First-principles data

| compound | symmetry | method | result |
|---|---|---|---|
| O'-form P₂O₅ | - | DFT-r2SCAN | high-frequency dielectric constant ε∞ 2.58; minimum optical vibrational frequency 60 cm^-1; highest optical phonon frequency for q → 0 including the nonanalytic term 1415 cm^-1; 1/ε∞ − 1/ε_0 0.207 |
| intermetallic ThAl | Cmcm, orthorhombic | DFT-r2SCAN | E_form -0.36 eV/atom |